Computed values

sodium-doped SnS with a dopant concentration of 10^18.15 cm⁻³, annealed at 275 °C after growth at 400 °C, an anion share of 1 and a hydrogen partial pressure of 10^−2.5 bar
functional: VASP (PBEsol)
remark: hydrogen from H2 or its compound with the anion, whichever gives it the lower chemical potential
log10 of the free hole concentration p in cm⁻³: 19.38
dopant chemical potential relative to saturation: -0.467 eV

10^20.54 cm⁻³ Ta-doped WS₂ from growth at 1100 °C and anion share 0.6
functional: VASP (PBEsol with hybrid band edges)
log10 of the free hole concentration p in cm⁻³: 20.54
acceptor level EA: 0.203 eV
dopant chemical potential relative to saturation: -0.0210 eV